DFT results

Q: What does rev-vdW-DF2 give for the sublimation Ga2(NHtBu)2H4(s) → Ga2(NHtBu)2H4(g) (molecular crystal, space group Pccn, 4 formula units per primitive cell) (remark: this method missed its lab check on differences between like compounds; this functional's sublimation energies depend on the pseudopotentials)?
A: The sublimation energy at 0 K without ZPE is 95.3 kJ/mol, the approximate solid-to-gas enthalpy change at 298 K (static energy change − 2RT) is 90.3 kJ/mol, the cohesive energy of the crystal relative to unrelaxed molecules is 97.3 kJ/mol and the molecular relaxation energy (gas-phase minimum minus isolated molecule at its crystal geometry) is -2.1 kJ/mol.

Q: What does rev-vdW-DF2//r2SCAN+rVV10 give for the ligand transfer F* + Hhfac → hfac* + HF, which hands hfac to the added Zr atom (originally bonded to 6 F) on β-ZrF4(100) + 1 ZrF4 unit (1.54 nm² cell) (remark: r2SCAN+rVV10 missed its lab check on barriers; a lower path may exist; includes a rearrangement after desorption; the saddle may be that of another motion)?
A: The overall activation barrier including product desorption (maximum energy increase from any state to a subsequent one) is 1.04 eV.

Q: What does DFT-r2SCAN give for an O atom (bonded to 2 In and 1 Zn; to 3 In and 1 Zn without the defect; 2.44 Å from the defect) at an O vacancy holding one H (charge +1; as H on metal; the missing O was bonded to 2 In and 1 Zn; nearest metals Zn at 1.8 Å, In at 2.1 Å, Zn at 2.7 Å, In at 2.7 Å and Zn at 2.9 Å) in a-InZnO (In:Zn = 1:3) (remark: not checked against measurements; a learned potential made the glass; includes a lasting rearrangement of the glass; without the cell's charged background, about 0.2 eV higher per unit of positive charge; with the core hole its sign may differ)?
A: The initial-state O 1s core-level binding energy shift relative to the O average in the defect-free film is -0.64 eV and the initial-state ΔBE(O 1s) vs. the same atom without the defect is -0.38 eV.

Q: What does HSE06 on r2SCAN+rVV10 geometries give for an α-PbO2-type (TiO2)_12 cell with Zn occupying 2 and Ta occupying 4 of the Ti positions (lowest arrangement found, stress-free, space group P-1) (remark: not checked against measurements; the α-PbO2-type cell's phonons weren't tested)?
A: The calculated Eg is 4.64 eV.

Task: estimate the scalar-relativistic r2SCAN result for an isolated pair of neutral Mo and Ru atoms (lowest electronic state found).
Answer: excitation energy from the lowest to the next electron configuration found at 0.8 Å 0.74 eV, excitation energy from the lowest to the next electron configuration found at 0.9 Å 0.55 eV, excitation energy from the lowest to the next electron configuration found at 1 Å 0.27 eV, excitation energy from the lowest to the next electron configuration found at 1.1 Å 0.08 eV, excitation energy from the lowest to the next electron configuration found at 1.2 Å 0.14 eV and excitation energy from the lowest to the next electron configuration found at 1.3 Å 0.10 eV

Q: What does r2SCAN+rVV10 give for the etch step (*Si)2SiCl2 + Cl2(g) → (*Si)SiCl3 + *SiCl (Cl2 breaking the Si-Si back bond; once the site has reacted with 1 HCl) on Si(111) whose top-layer Si atoms each carry one H (1.15 nm² cell) (remark: not checked against measurements; a ligand bridges two atoms, which the equation doesn't show; other bonds change too)?
A: The energy of reaction, separated reactants to product is -0.80 eV.

Task: estimate the DFT-PBEsol result for GaN with 8.33% cation-site La doping in the layered-hexagonal (h-BN-type) phase, layers held planar (clamped to the wurtzite phase's (0001) plane at +1% biaxial strain, one quasi-random Ga44La4N48 cell) (remark: the same calculation in HSE06 missed its lab check).
Answer: calculated Eg (counting any defect levels) 1.57 eV

Q: What does rev-vdW-DF2 on r2SCAN+rVV10 geometries give for one Ir atom on a free-standing pristine WSe2 monolayer with the trigonal prismatic 1H structure (remark: the same calculation in r2SCAN+rVV10 missed its lab check)?
A: The adsorption energy at the most stable site, relative to the isolated atom (positive = bound) is 2.94 eV and the transition-state energy relative to the isolated atom, for passage through the sheet is -1.47 eV.

Task: estimate the DFT-HSE06 result for an O atom (bonded to 3 Hf at 2.00 to 2.21 Å; 0.3 Å from the defect's centre; 4.3 Å into the amorphous HfO2 from the interface) at an O vacancy (charge +2; 4.4 Å into the amorphous HfO2 from the interface) in a stack of a-HfO2/a-In3GaZn2O8 stack (remark: one small model of the interface; includes a wider rearrangement of the stack; atoms move off their sites; the defect has rebonded away from its first site).
Answer: q_O (IAO, ground state) -0.80 e

Q: What does DFT-PBEsol give for In at the Σ11 (332)[1-10] symmetric tilt grain boundary in bcc Mo (one solute atom per 0.93 nm²) (remark: the same calculation in r2SCAN missed its lab check)?
A: The E_seg at the most favorable segregation site, relative to a substitutional site in bulk Mo (negative if bound) is -0.75 eV.

Q: What does scalar-relativistic r2SCAN give for a neutral Zr atom interacting with a neutral Ru atom in vacuum (lowest electronic state found, the interaction energy over the bare nuclei's repulsion) (remark: not checked against measurements)?
A: The Coulomb screening function at an internuclear distance of 0.7 Å is 0.0237, the Coulomb screening function at an internuclear distance of 0.8 Å is 0.0162 and the Coulomb screening function at an internuclear distance of 0.9 Å is 0.0108.

Task: estimate the DFT-PBEsol result for the band of the symmetric C-H stretch of CH3 bonded to Si (3 modes per cell) at the reacting site after the step O-H* + SiMe3Cl → O-SiMe3* + HCl on amorphous SiO2 surface with 4.1 OH groups per nm² (1.5 nm² cell) (remark: such values missed their lab check in r2SCAN+rVV10; one small patch, and a learned potential made the glass; the product may have lower forms).
Answer: intensity-weighted average harmonic wavenumber 2926 1/cm

Task: estimate the r2SCAN + a Boltzmann size-effect model result for Ni3Sn-type MoRh3 ((11-20) top surface, current in that plane and perpendicular to [0001], single crystal with fully diffuse surfaces) (remark: not checked against measurements; its bulk resistivity comes from a calculation that missed its lab check).
Answer: 295 K resistivity of a 5 nm-thick film 30.9 μΩ-cm, 295 K resistivity of a 10 nm-thick film 25.6 μΩ-cm and 295 K resistivity of a 20 nm-thick film 22.6 μΩ-cm

Task: estimate the PBE0-D3(BJ)/SMD//B3LYP-D4 with no outer waters result for the aqueous conversion of [WO(OH)3(H2O)2] (distorted octahedral, doublet) to [WO(OH)3(H2O)] (trigonal bipyramidal, doublet) (balanced by liquid water) (remark: not checked against measurements).
Answer: standard free energy change ΔG° at 25 °C -13.0 kJ/mol

Q: What does DFT-r2SCAN give for an O atom (bonded to 2 Ga and 1 Zn; 3.03 Å from the defect) at interstitial H (charge +1; as a hydroxyl; nearest metals Ga at 2.3 Å, Zn at 2.6 Å, Ga at 2.9 Å, In at 3.1 Å and Ga at 3.2 Å) in amorphous indium gallium zinc oxide with an atomic ratio of In:Ga:Zn = 2:2:1 (remark: not checked against measurements; a learned potential made the glass; includes a lasting rearrangement of the glass; without the cell's charged background, about 0.2 eV higher per unit of positive charge; with the core hole its sign may differ)?
A: The initial-state O 1s core-level binding energy shift relative to the O average in the defect-free film is 0.42 eV and the initial-state ΔBE(O 1s) vs. the same atom without the defect is -0.04 eV.

Task: estimate the DLPNO-CCSD(T)/CBS//B3LYP-D4 plus ωB97M-V/SMD solvation result for the aqueous cleavage of the Ge-F bond of [GeF4-F]⁻ by OH⁻ (3 further explicit waters, etchant at 1 mol/L, associative path) (remark: this method missed its lab check; the change with temperature is unreliable; continuum solvation is poor at so high a charge).
Answer: log₁₀(k_TST/s⁻¹) per bond (80 °C, [etchant] = 1 M) 4.6